First-principles data

cubic CoPtHg<sub>8</sub>(110) surface (space group Pm-3m)
functional: RPBE
RPBE E<sub>ads</sub>(O<sub>2</sub>, molecular): -1.30 eV

Cu3As (space group I-43d), (100) surface
functional: RPBE
RPBE E<sub>ads</sub>(O<sub>2</sub>, molecular): -0.78 eV

monoclinic K<sub>2</sub>MgAu<sub>9</sub>(001) surface (space group P2/m)
functional: RPBE
RPBE E<sub>ads</sub>(O<sub>2</sub>, molecular): -0.78 eV

rhombohedral K<sub>2</sub>PtAu<sub>3</sub>(10-11) surface (space group R-3m)
functional: RPBE
RPBE E<sub>ads</sub>(O<sub>2</sub>, molecular): -0.70 eV

rhombohedral Hf<sub>9</sub>Ta<sub>7</sub>N<sub>24</sub>(0001) surface (space group R-3)
functional: RPBE
RPBE E<sub>ads</sub>(O<sub>2</sub>, molecular): -0.57 eV

triclinic Ni<sub>3</sub>Pd<sub>2</sub>Au(001) surface (space group P-1)
functional: RPBE
RPBE E<sub>ads</sub>(O<sub>2</sub>, molecular): -0.25 eV

MnP-type PtGe (space group Pnma), (011) surface
functional: RPBE
RPBE E<sub>ads</sub>(O<sub>2</sub>, molecular): -0.56 eV

Pd5Cu12As6 (space group P31m), (10-10) surface
functional: RPBE
RPBE E<sub>ads</sub>(O<sub>2</sub>, molecular): -0.75 eV

Cu3Au-type PtCu<sub>3</sub>(111) surface
functional: RPBE
RPBE E<sub>ads</sub>(O<sub>2</sub>, molecular): -0.20 eV

tetragonal ScPtAu<sub>8</sub>(121) surface (space group P4/m)
functional: RPBE
RPBE E<sub>ads</sub>(O<sub>2</sub>, molecular): -1.72 eV

tetragonal CoPdPt<sub>2</sub>(111) surface (space group P4/mmm)
functional: RPBE
RPBE E<sub>ads</sub>(O<sub>2</sub>, molecular): -0.65 eV